formula & system & functional & remark & E$_{m}$(ΔV/V$_{0}$ = -1.5%, hydrostatic strain) [eV] & E$_{m}$(ΔV/V$_{0}$ = +1.5%, hydrostatic strain) [eV] & E$_{m}$ at -2% biaxial (001) in-plane strain, most favourable orientation [eV] & minimum hopping barrier among orientations at ε = -1% under uniaxial stress σ ∥ [110] [eV] & minimum hopping barrier among orientations at ε = +1% under uniaxial stress σ ∥ [110] [eV] \\
\hline
periclase (MgO) & interstitial Ni diffusion, path: the lowest for long-range travel, charge +2 & r2SCAN meta-GGA & a rival form or path lies close; the supercell may bias an open shell's anisotropy; not checked against measurements & 0.336 & 0.323 & 0.259 & 0.292 & 0.224 \\